Ag3PtAlGa [Pm, No. 6] by HISS+SOC (remark: doubtful: it includes the strain energy of another functional's geometry) -> E_mix (ref. Ag4AlGa and Pt4AlGa, both Pmc21) -60.36 meV atom⁻¹
AgPt3AlGa [Pmc21, No. 26] by WC (remark: doubtful: it includes the strain energy of another functional's geometry) -> E_mix (ref. Ag4AlGa and Pt4AlGa, both Pmc21) -42.19 meV atom⁻¹